Q: What does RPBE give for a single Sb atom adsorbed at an A-type, square-microfaceted step of Os(0001) (remark: not checked against measurements)?
A: The adsorption energy at the step's foot, from the free atom (negative if bound) is -4.885 eV.